Computed values

* In-P bond breaking by H2O in the water-solvated In(OH)2(H2O)-PH2 cluster model of InP, 4 extra explicit H2O, pure water, hydrolysis reaction: ωB97M-V/C-PCM//B3LYP-D4 (remark: this method missed its lab check; the change with temperature is unreliable; the metal has fewer neighbors than in many solids, so may react far more easily than its film; the metal may hold too few waters; ωB97M-V's barriers on metals are below measured ones) log10 of the Eyring rate per bond in s⁻¹ (80 °C, in pure water) -3.4, log10 of the Eyring rate per bond in s⁻¹ (160 °C, in pure water) -1.0
* bare monoclinic WO3(001), etch step *OH + *OH → *O + H2O(g) (H2O forming from OH and a neighbouring OH; once the site has reacted with 2 HF), 1.08 nm² cell: rev-vdW-DF2//r2SCAN+rVV10 (remark: not checked against measurements; a better way to the gas may need less; the initial surface may have a lower form) overall barrier (largest rise from any state to a later one, desorption included) 2.05 eV
* amorphous Ga-Zn oxide (Ga:Zn = 1:1), O atom (bonded to 1 Ga and 2 Zn; 2.79 Å from the defect) at an O vacancy holding one H (charge -1; as H on metal; the missing O was bonded to 2 Ga and 2 Zn; nearest metals Ga at 1.7 Å, Zn at 2.1 Å, Ga at 2.3 Å, Zn at 2.4 Å and Zn at 2.8 Å): LAK on r2SCAN geometries (remark: such values missed their lab check; a learned potential made the glass; it may ionize in a larger cell; metals trap two of the electrons) quadrupole coupling C_Q of ¹⁷O 4.69 MHz
* gallium nitride, lithium substitutional on gallium paired with a manganese substitutional on gallium, most stable geometry for each charge state: DFT-r2SCAN (remark: not checked against measurements) relaxation volume (charge 0) -1.0 Å³, slope of the formation energy with tensile biaxial strain in the (001) plane (charge 0) 6 meV/%, slope of the formation energy with tensile strain under uniaxial stress along [100] (charge 0, minimum over orientations) 0 meV/%, slope of the formation energy with tensile strain under uniaxial stress along [100] (charge 0, maximum over orientations) 6 meV/%
* bixbyite In2O3 (Ia-3), K on In's site, on the 8a site with 6 O neighbours at a mean 2.18 Å: DD-RSH-CAM (remark: the host's gap may be too wide) transition level above valence band (+1/-1) 2.01 eV, transition level below conduction band (+1/-1) 1.67 eV
* germanium nitride (P63/m), β-Si3N4 prototype, stretched along [10-10] with all other strains free to relax: DFT-r2SCAN (remark: past the peak, where the crystal may have given way) true tensile stress (at 23.1% tensile strain) 41.2 GPa
* monoclinic HfO2 (P21/c), Mg on Hf's site next to Ta on Hf's site, charge 0, spin 1/2, about C1 symmetry, nucleus: O with 2 Hf at 1.99 to 2.06 Å and 1 Mg at 2.01 Å, 2.77 Å from the atom with the most spin: DD-PBE0 on HSE06 geometries (remark: this charge is never the stable one) isotropic ¹⁷O hyperfine coupling a -5.30 MHz, axial ¹⁷O hyperfine coupling b (A∥ = a + 2b) -4.60 MHz, quadrupole coupling eQVzz/h of ¹⁷O 0.76 MHz, net spin on the atom (in its Voronoi cell) 0.025 electrons
* Ga-As bond breaking by H2O in the water-solvated Ga(OH)2(H2O)-AsH2 cluster model of GaAs, 3 extra explicit H2O, pure water, hydrolysis reaction: r2SCAN-D4/SMD//B3LYP-D4 (remark: this method missed its lab check; the metal has fewer neighbors than in many solids, so may react far more easily than its film; the metal may hold too few waters; ωB97M-V's barriers on metals are below measured ones) Gibbs energy barrier at 25 °C (largest rise from the reactants or any minimum reached first) 63.6 kJ/mol, log10 of the Eyring rate per bond in s⁻¹ (25 °C, in pure water) 1.7
* interstitially incorporated C close to where the Al2O3 film meets the 4H-SiC(0001) substrate, 0.6 Å past interface 2 into amorphous Al2O3 on the 4H-SiC(000-1) C face, bonds to 1 C and 1 O when charged +2, to 1 Al, 1 C and 1 O when charged -4: DFT-HSE06 (remark: one site in one model; this method missed its lab check) isotropic C-13 hyperfine coupling of the atom with the most spin (charge state -3) 99.0 MHz
* magnesium oxide, rhenium substitutional on magnesium, charge -1, atom: O with 5 Mg at 1.98 to 2.08 Å and 1 Re at 2.26 Å, 2.3 Å from the defect: r2SCAN ΔSCF (remark: such values missed their lab check) core-level O 1s binding-energy shift (relative to the perfect crystal) -0.60 eV, initial-state part of the O 1s shift (relative to the perfect crystal) -0.33 eV, final-state (screening) part of the O 1s shift (relative to the perfect crystal) -0.27 eV
* the reaction Si2H6* → SiH3SiH2* + H* on Si-terminated IrSi(011) (axes b < a < c) precovered with 4.4 PF3 per nm², 1.57 nm² cell: optB88-vdW//rev-vdW-DF2 (remark: the same calculation in rev-vdW-DF2 missed its lab check on clean surfaces' barriers; the surface itself rearranges; a bond is so stretched that an adsorbate may be little more than its pieces; the saddle has no imaginary mode on a rigid slab) reverse activation barrier from the separately adsorbed products 0.55 eV
* gas-phase oxidative addition Ru(PhEt) + H2S → RuH(PhEt)(SH), PhEt: ethylbenzene: transition-state theory with Eckart tunneling on PBE0-D3(BJ)//ωB97X-D3(BJ) (ωB97X-V for some structures) (remark: the same calculation in ωB97M-V missed its lab check on rates; in ωB97M-V at 300 °C it's limited by collisions, so only an upper bound; needs a change of spin, so may be far slower; overstated, as the saddle lies below the reactants; may be far slower at low pressure) log10 of the rate constant in cm³ molecule⁻¹ s⁻¹ (100 °C, triplet path, high-pressure limit) -9.4, log10 of the rate constant in cm³ molecule⁻¹ s⁻¹ (200 °C, triplet path, high-pressure limit) -9.3, log10 of the rate constant in cm³ molecule⁻¹ s⁻¹ (300 °C, triplet path, high-pressure limit) -9.3, log10 of the rate constant in cm³ molecule⁻¹ s⁻¹ (400 °C, triplet path, high-pressure limit) -9.3
* reaction 20 Mo(s) + MoCp2Cl2(g) → MoCl2(s) + 10 Mo2C(s) + 5 H2(g): r2SCAN+rVV10//rev-vdW-DF2 (remark: this method missed its lab check, putting depositions too far uphill) electronic reaction energy -6.67 eV, reaction free energy with each gas at 1 bar (200 °C) -10.02 eV, reaction free energy with each gas at 1 bar (300 °C) -10.44 eV, reaction free energy with each gas at 1 bar (400 °C) -10.88 eV
* hydroxylated monoclinic ZrO2(-111), with 4.5 bridging OH per nm², reaction O-H* + Zr(MeCp)2Me(OMe) → O-Zr(MeCp)2(OMe)* + CH4 (first ligand exchange), 1.33 nm² cell: r2SCAN+rVV10 (remark: not checked against measurements) reaction energy (from the separated reactants to the separated products) -2.80 eV, reaction energy (from the separated reactants to the separated products, at the best site found) -3.00 eV, reaction energy (from the separated reactants to the adsorbed products, before desorption) -3.10 eV, desorption energy of the gaseous product 0.30 eV
* ordered In0.5Al0.5P (P-4m2), tungsten interstitial defect: DFT-r2SCAN (remark: the spin is unsure; a lower state may be missing) unpaired electrons (charge +4) 2, unpaired electrons (charge +3) 3, unpaired electrons (charge +2) 2, unpaired electrons (charge +1) 1, unpaired electrons (charge 0) 0.0, local moment on the W atom (charge +4, in its PAW sphere) 1.25 μB
* a 4-atom Pt cluster on W(110), with half a layer of O in threefold hollows (2×1): r2SCAN+rVV10 (remark: this method missed its lab check; reactions weren't searched for, so a lower one may exist) energy of a form that breaks surface bonds, relative to the lowest intact form -2.06 eV